First-principles data

## amorphous GeS2, reaction Ge-S + HCl → Ge-Cl + H-S of one molecule with one Ge-S bond, at one 2.21 Å bond picked as typical, with the attacked Ge bonded to 4 S, and the leaving S to 2 Ge at an angle of 98° to the bond
r2SCAN+rVV10 results
remark: this method missed its lab check on reaction energies; a learned potential made the glass; other bonds change too
E(product) − E(empty glass) − E(free molecule): 0.05 eV